| formula | symmetry | case | functional | result |
|---|---|---|---|---|
| Sr4RhAu | Pmmn | 2 + 2 superlattice | MS-B86bl | D(E) averaged from about 0.4 eV below to about 0.4 eV above EF 0.408 states/eV per atom |
| Rh5Pb | No. 65 | - | DFT (PBEsol) | atomic volume 14.9 Å3/atom |